First-principles data

ordered Hf0.25Zr0.75Se1.5Te0.5 in P3m1, biaxial ε∥ = -1.5%, (0001) plane / mBEEF / density of states within about 0.4 eV of the Fermi energy: 0.200 states/eV per atom
WCo2Ni in P4/mmm / r²SCAN / cell volume per atom: 11.4 Å³/atom
KRhS2 in R-3m / HSE / calculated direct band gap: 2.334 eV
HfVI6 in C2/m, +1.5% biaxial (0001) strain at constant perpendicular cell length / rVV10 / calculated band gap Eg: 0.75 eV